Simulation summary

Within DD-r²SCANH with spin-orbit coupling, CsBrCl2 (R-3m) is found to have a DD-r²SCANH E_g(min. direct) − E_g(fundamental) of 0.23 eV. Within DD-r²SCANH with spin-orbit coupling, AlRh(BO₃)₂ (R3̄) is found to have a DD-r²SCANH E_g(min. direct) − E_g(fundamental) of 0.14 eV. Within DD-r²SCANH, Na₂LiAlF₆ (P2₁/c) is found to have a DD-r²SCANH E_g(min. direct) − E_g(fundamental) of 0.00 eV. Within DD-r²SCANH with spin-orbit coupling, RbC₂O₂ (C2/m) is found to have a DD-r²SCANH E_g(min. direct) − E_g(fundamental) of 0.06 eV. Within DD-r²SCANH with spin-orbit coupling, LiBrF₂ (C2/m) is found to have a DD-r²SCANH E_g(min. direct) − E_g(fundamental) of 0.14 eV. Within DD-r²SCANH with spin-orbit coupling, actinium bromide (P6₃/m) is found to have a DD-r²SCANH E_g(min. direct) − E_g(fundamental) of 0.00 eV. Within DD-r²SCANH with spin-orbit coupling, KLaTe2 (R-3m) is found to have a DD-r²SCANH E_g(min. direct) − E_g(fundamental) of 0.66 eV. Within DD-r²SCANH with spin-orbit coupling, Ba₃W₂O₉ (R3̄c) is found to have a DD-r²SCANH E_g(min. direct) − E_g(fundamental) of 0.04 eV.